Computed values

formula & space group & system & theory & remark & result \\
\hline
InGaZnO$_{4}$ & #10 & F–W complex (F$_{\mathrm{i}}$–W$_{\mathrm{In}}$), Ga and Zn ordered in rows, charge +1, spin 1/2, on the In site with 6 O at a mean 2.19 Å, about Cs symmetry, nucleus: In with 6 O at 2.12 to 2.32 Å, 3.32 Å from the atom with the most spin, mean of 2 alike & HSE06 & sensitive to the k-mesh; the sign means little, as η is near 1 & indium-115 quadrupole coupling constant eQV_zz/h 186 MHz; electric field gradient asymmetry parameter 0.92 \\
hydroxylated alpha-Al$_{2}$O$_{3}$(0001) (15.3 bridging OH/nm²) & - & one impact of a neutral 50 eV Ar atom, incident along the normal, on a line that passes 1.44 Å from H 0.8 Å above the top and 0.95 Å from O at the top, slab at 0 K, depths below the host's highest atom, negative above it & r²SCAN molecular dynamics & one trajectory, not a mean & instantaneous separation r between the projectile and its nearest neighbour at 0.8 fs 2.98 angstrom; instantaneous separation r between the projectile and its nearest neighbour at 5 fs 2.43 angstrom; instantaneous separation r between the projectile and its nearest neighbour at 9.2 fs 1.97 angstrom; instantaneous separation r between the projectile and its nearest neighbour at 13.4 fs 1.75 angstrom; instantaneous separation r between the projectile and its nearest neighbour at 17.8 fs 1.57 angstrom; instantaneous separation r between the projectile and its nearest neighbour at 18.7 fs 1.58 angstrom \\
ScAl & #221 & interstitial S (S$_{\mathrm{i}}$), most stable site, S next to 2 Al and 4 Sc & r²SCAN & - & q$_{Bader}$(S) -2.03 e; QTAIM atomic basin volume of S 21.7 Å^3 \\
InP (F-43m) at a substitutional Hf doping level of 6.1×10²⁰ cm⁻³ (In-site dopant fraction x = 3.12%) & - & periodic array of neutral dopants, at the undoped r2SCAN+rVV10 lattice, no spin-orbit coupling & LAK on r²SCAN geometries & not checked against measurements; dopant states pin the Fermi level, so the carrier count is an estimate & percentage contribution of hafnium to the conduction band minimum (CBM) 0.3 %; CBM exchange splitting ΔE$_{ex}$ (minority − majority) 0.009 eV \\
C$_{6}$H$_{6}$* + O* → cyclo[CCHCHCHCHCH]* + OH* on the Ir(100) surface & - & - & r²SCAN+rVV10//rev-vdW-DF2 & not checked against measurements & ΔE$_{rxn}$ (species adsorbed separately) 0.58 eV \\
HBr on clean tetragonal SrTiO$_{3}$(001) with an outermost SrO layer & - & coverage 0.83 per nm², intact & r²SCAN+rVV10 & the real surface's reconstruction is left out; at best metastable, as a reacted form is lower in r2SCAN+rVV10 & shortest bond from adsorbate Br to surface Sr 3.50 angstrom; largest Δd(Br-H) on adsorption 0.029 angstrom \\
short-circuited thin-film capacitor of (001)-oriented P4mm PbTiO$_{3}$ contacted by the RuO$_{2}$ planes of two SrRuO$_{3}$(001) electrodes & - & 17 cation planes thick, ending in PbO, cubic perovskite SrRuO3 strained to fit the film, abrupt single-domain model, with La in place of all the outermost cations at its top interface, polarized away from the top interface & HSE06 band edges on the r²SCAN+rVV10 line-up & this method missed its lab check; sensitive to spin; carriers spilled into the film in r2SCAN+rVV10, so barriers and fields reflect a pinned band edge, not the interface & electron barrier height for polarization directed away from the interface 1.26 eV; conduction-band offset from the electrode Fermi level (P toward the interface) 0.40 eV; hole barrier height for polarization directed away from the interface 1.65 eV; p-type Schottky barrier with polarisation pointing towards the interface 2.51 eV \\
monoclinic ZrO$_{2}$ & - & F–Cl complex (F$_{\mathrm{i}}$–Cl$_{\mathrm{O}}$), charge +1, spin 1/2, on the O site with 3 Zr at a mean 2.09 Å, about C1 symmetry, nucleus: O with 3 Zr at 2.05 to 2.16 Å, 4.6 Å from the atom with the most spin & r²SCAN on HSE06 geometries & this charge is never the stable one & ¹⁷O quadrupole coupling constant -0.79 MHz; local spin population from Voronoi analysis 0.051 electrons \\
α-As$_{2}$Te$_{3}$ & #12 & K at the As position (KAs), on the 4i site with 3 Te neighbours at a mean 2.67 Å & r²SCAN+rVV10 with HSE06 band edges & a lower state may be missing; a further charge may be stable; this method missed its lab check & highest stable defect charge state 0.00 e; lowest value of q among the stable charge states -2 e \\
Sn substituting for Ga near the a-HfO$_{2}$/a-InGaZnO$_{4}$ interface & - & 6.2 Å into the amorphous InGaZnO4 from interface 1, at a site bonded to 4 O, Fermi level at the VBM of amorphous InGaZnO4, against grey Sn and α-Ga & r²SCAN & one site in one model; not checked against measurements & formation energy, charge state +1 -0.34 eV \\
uncoated TiN(100) substrate & - & ordered monolayer of the carboxylic acid C8H8O2 (R-COOH → RCOO* + ½ H2, R = benzyl), 4.48 molecules per nm², 2 per cell & optB88-vdW on rev-vdW-DF2 geometries & not checked against measurements; noisy by about 0.05 eV & surface work function prior to functionalisation 3.18 eV \\
atomic I adsorbed on Si-terminated CoSi2(111) precovered with 1.3 iPr-amd per nm² & - & 1.49 nm² cell, iPr-amd: N,N'-diisopropylacetamidinate & rev-vdW-DF2 & this method missed its lab check on clean surfaces & adsorption energy E$_{ads}$ (negative = bound) -2.57 eV \\
HfN/o-Hf$_{0.5}$Zr$_{0.5}$O$_{2}$/HfN stack in short circuit ((001)-oriented Pca2_1 film, Hf-terminated (111) electrodes) & - & 8 cation planes thick, ordered alloy, rock-salt HfN strained to fit the film, abrupt single-domain model, polarization counted from cubic fluorite, polarized from bottom to top, with one O moved from the film's outermost layer into the electrode at the bottom interface, one per 79 Å², neutral cell & PBEsol with a finer k-mesh on r²SCAN+rVV10 geometries & the same calculation in r2SCAN+rVV10 missed its lab check; the electrode is strained by up to 5.3%; the film became distorted at an interface & reaction energy for oxygen transfer from the film into the electrode 6.63 eV \\
CoCp(CO)2 adsorbed on bare GaAs(110) & - & coverage 0.74 per nm², intact & RPBE-D3//r²SCAN+rVV10 & the same calculation in r2SCAN+rVV10 missed its lab check & adsorption energy (negative if bound) -0.61 eV \\
clean m-HfO$_{2}$($\bar{1}$11) & - & C atom (bonded to H, 2 C and Co; one of 5 alike) of intact adsorbed CoCp(CO)2, coverage 0.76 per nm² & r²SCAN ΔSCF on r²SCAN+rVV10 geometries & not checked against measurements & core-level C 1s binding-energy shift (relative to C bonded to H, 2 C and Co in gaseous CoCp(CO)2) -1.16 eV; initial-state part of the C 1s shift (relative to C bonded to H, 2 C and Co in gaseous CoCp(CO)2) -0.05 eV; final-state (screening) part of the C 1s shift (relative to C bonded to H, 2 C and Co in gaseous CoCp(CO)2) -1.11 eV \\
rutile TiO$_{2}$ & #136 & Os at the Ti position (OsTi), charge +1, spin 3/2, about D2h symmetry, nucleus: Os with 6 O at 1.94 to 1.96 Å, part of the defect and with the most spin & DD-PBE0 on HSE06 geometries & - & local spin population from Voronoi analysis 1.928 electrons \\
reaction SiH2Cl2* → SiH2Cl* + Cl* on Si-terminated MnP-type RhSi(011) (axes b < a < c) precovered with 4.4 CH2CHCH2 per nm² & - & 1.58 nm² cell & RPBE//rev-vdW-DF2 & not checked against measurements; the layer rearranges into a higher form than its reference, and a lower one may exist & ΔE$_{rxn}$ (species adsorbed separately) 1.12 eV \\
quartz (SiO$_{2}$) & #154 & Cu–Zr complex (Cu$_{\mathrm{i}}$–Zr$_{\mathrm{Si}}$), in its lowest form at each charge & HSE06 & the supercell may bias an open shell's anisotropy; not checked against measurements & ΔE$_{form}$ at ε$_{vol}$ = -1.5% (hydrostatic), q = +2, E$_{F}$ at VBM 44 meV; ΔE$_{form}$ at ε$_{vol}$ = +1.5% (hydrostatic), q = +2, E$_{F}$ at VBM -30 meV; formation enthalpy change of the defect in charge state +2 with -2% equibiaxial strain in the (001) plane, Fermi energy at the valence-band edge 182 meV; formation enthalpy change of the defect in charge state +2 with +2% equibiaxial strain in the (001) plane, Fermi energy at the valence-band edge -103 meV; formation energy at -1% strain under [100] uniaxial stress relative to the unstrained crystal, charge state +2, energetically most favourable orientation, Fermi level at the valence band maximum -28 meV; formation energy at +1% strain under [100] uniaxial stress relative to the unstrained crystal, charge state +2, energetically most favourable orientation, Fermi level at the valence band maximum -92 meV \\
amorphous multicomponent oxide with In, Ga and Zn cations in a mole ratio of 1:3:6 & - & O atom (neighbours Ga at 1.86 Å (which has 5 O), Zn at 1.87 Å (4 O), Zn at 1.91 Å (4 O); 2.98 Å from the defect) at an O vacancy (charge +2; the missing O was bonded to 1 Ga and 3 Zn; nearest metals Zn at 1.7 Å, Ga at 2.3 Å, Ga at 2.6 Å, Zn at 2.8 Å and Zn at 2.8 Å), 1 eV broadening, energy scale calibrated to ZnO's measured peak & r²SCAN with half a core hole & such values missed their lab check; a learned potential made the glass; includes a lasting rearrangement of the glass & oxygen K-edge XAS onset (0.25 Mb cross-section threshold) 531.69 eV; O K-edge XAS centroid (528–548 eV) 539.32 eV; 1st peak energy in O K-XANES (of 3 peaks) 535.2 eV; O K-edge XAS peak position (peak 2 of 3) 541.0 eV; O K-edge photoabsorption peak location (no. 3 of 3) 542.7 eV \\
elementary step SiBr$_{3}$Cl* → SiBr$_{3}$* + Cl* on the Si-terminated (210) surface of HfSi (cell with b < c < a) & - & - & harmonic transition-state theory on rev-vdW-DF2 & this method missed its lab check on barriers; the path may rise further; only an estimate, as no saddle converged; further bonds break past the saddle & log10 of the forward rate coefficient in s⁻¹ at 200 °C 12.2; log10 of the forward rate coefficient in s⁻¹ at 300 °C 12.2; log10 of the forward rate coefficient in s⁻¹ at 400 °C 12.2; log10(k$_{rev}$/s⁻¹) at 300 °C, per site at unit coverages -9.3; log10 of the reactive sticking probability at 300 °C 0.0 \\
pristine Pd(111) & - & C atom (in CO; bonded to O, and to 3 Pd of the surface) of the adsorbed product of the step CoCp(CO)2 → Co(C5H5)(CO)* + CO*, coverage 0.95 per nm² & r²SCAN+rVV10 & may be in another magnetic state; the product may have lower forms & C–O bond length 1.18 angstrom; length of the shortest bond from carbon to surface palladium 2.04 angstrom; largest C(adsorbate)–Pd(surface) bond distance 2.05 angstrom; height h above the top non-H atom of the adsorbate-free slab 1.4 angstrom \\
amorphous In2O3 & - & O atom (bonded to 4 In; 3.20 Å from the defect) at an O vacancy with one H 2.8 Å away (charge -1; as H on metal; the missing O was bonded to 4 In; the metals nearest to the vacant site are In at 1.8 Å, In at 2.1 Å, In at 2.1 Å, In at 2.6 Å and In at 3.7 Å) & HSE06 on r²SCAN geometries & such values missed their lab check; a learned potential made the glass; it may ionize in a larger cell; metals trap two of the electrons, and in HSE06 such forms are almost never as stable as charge +1 & C_Q(¹⁷O) -2.16 MHz \\
Pt & #225 & Ir solute substituting for Pt at the 60° dislocation with Burgers vector 1/2⟨110⟩, Burgers vector 1/2⟨110⟩, line along ⟨110⟩, glide plane (111), one defect per 8.3 Å of line & RPBE on PBEsol geometries & the same calculation in r2SCAN missed its lab check in other metals; only the best place tried, as it's hardly bound or is repelled & segregation energy to the dislocation, sign chosen so that positive means attraction 0.02 eV \\
bare Cu(100) & - & Zn atom (in C2H5Zn; bonded to C, and to 4 Cu of the surface) of the adsorbed product of the step ZnEt2 → ZnEt* + Et*, coverage 0.99 per nm² & r²SCAN ΔSCF on r²SCAN+rVV10 geometries & its lab check passed, but had no case like this; its calibration, in a metal, may not carry over; the product may have lower forms & Zn 2p3/2 core-level binding energy relative to E$_{F}$ (calibrated against one experimental peak) 1021.13 eV \\
Si-I & - & Sn–N complex (SnSi–NSi), net spin 0 μB at charge +1 and 1 μB at charge 0 & r²SCAN + one-dimensional multiphonon theory with HSE06 coupling & from an extrapolated curve; such values missed their lab check badly, and real capture can be far faster & hole capture cross section by direct multiphonon emission at 300 K for the defect in charge state 0 1.4e-15 cm² \\
wurtzite GaN & P63mc & Li on Ga's site next to Sc on Ga's site, charge -1, spin 1/2, about C1 symmetry, nucleus: Ga with 4 N at 1.94 to 1.95 Å, 3.51 Å from the atom with the most spin & PBEsol on HSE06 geometries & the isotropic part lacks core polarization & Fermi contact term for ⁶⁹Ga -13.0 MHz; b(⁶⁹Ga) (axial hf term, A∥ = a + 2b) 0.49 MHz \\
GaN (P63mc) with Y on 2.78% of the Ga sites (1.2×10²¹ cm⁻³) & - & periodic array of neutral dopants, at the undoped r2SCAN lattice, no spin-orbit coupling & r²SCAN & not checked against measurements & centre of the Y d level in the conduction band measured from the top of the valence band 5.35 eV; lower edge of the Y d level in the conduction band relative to the VBM 5.12 eV; highest energy of the Y d manifold in the CB relative to the VB edge 5.61 eV; occupancy of the Y d level in the conduction band 0.0 %; projection of the conduction-band Y d level onto the Y atom 33 % \\
Ge(110), with one F on each top Ge atom & - & etch step (*Ge)(*GeF)2GeF + H2O(g) → (*Ge)(*GeF)2Ge(OH) + HF(g) (H2O replacing F), 1.36 nm² cell & transition-state theory on r²SCAN+rVV10 & this method missed its lab check on barriers; the products lie above the transition state & log base 10 of the number of barrier crossings per second per open site from the gas at 25 °C and 1 Torr 4.3; log base 10 of the number of barrier crossings per second per open site from the gas at 250 °C and 1 Torr 3.0; log base 10 of the number of barrier crossings per second per open site from the gas at 600 °C and 1 Torr 2.3; log10(k/s⁻¹) for barrier crossing from the adsorbed state at 25 °C 5.7; log10(k/s⁻¹) for barrier crossing from the adsorbed state at 250 °C 8.3; log10(k/s⁻¹) for barrier crossing from the adsorbed state at 600 °C 9.6 \\
Ti(CH$_{3}$CH(CH$_{3}$)O)4* → Ti(CH$_{3}$CH(CH$_{3}$)O)3* + CH$_{3}$CH(CH$_{3}$)O* on Si-terminated C54-TiSi$_{2}$(111) with 13.2 H nm⁻² preadsorbed & - & 1.82 nm² cell & RPBE//rev-vdW-DF2 & the surface itself rearranges; the layer has a lower arrangement that the search missed; the saddle has no imaginary mode on a rigid slab; the search may have missed a lower arrangement of the layer; may include a further rebuilding of the surface; the reactant is unbound in this method, so this means little & intrinsic activation energy of the surface step, from the adsorbed reactant 1.27 eV \\
ZrSi$_{2}$ & #63 & bound O–vacancy pair, with the vacancy on the Si site,, the lowest of the inequivalent Si sites & r²SCAN+rVV10 on rescaled r²SCAN geometries & not checked against measurements & log₁₀ c$_{v}$ for 50% O trapping at 100 °C (c$_{v}$ in vacancies per host atom) -16.0; log₁₀ c$_{v}$ for 50% O trapping at 400 °C (c$_{v}$ in vacancies per host atom) -9.1; log₁₀ c$_{v}$ for 50% O trapping at 800 °C (c$_{v}$ in vacancies per host atom) -5.9 \\
polar orthorhombic (Pca21) HfO$_{2}$ with In on 6.25% of the cation sites and compensating vacancies on 1.56% of the O sites & - & (001) film at -2% biaxial strain, one quasi-random Hf30In2O63 cell, uniform polarization reversal with the polar and spacer layers swapping roles & PBEsol & not checked against measurements & polarization switching barrier 64.9 meV per formula unit; ΔE between final and initial polarization states, E$_{final}$ − E$_{initial}$, with dopants kept on their original sites 13.5 meV per formula unit; half of the polarisation reversal 2P_s along the c-axis 55.9 μC/cm² \\
H interstitial in amorphous In-Al-Zn-O (In:Al:Zn = 3:1:2) & - & mean over 3 sites with 2 Zn around the site & HSE06 & a learned potential made the glass; probably too shallow; leaves out levels buried in the valence band & ε$_{occ}$(H) − E$_{CBM}$, q = -1 -1.84 eV \\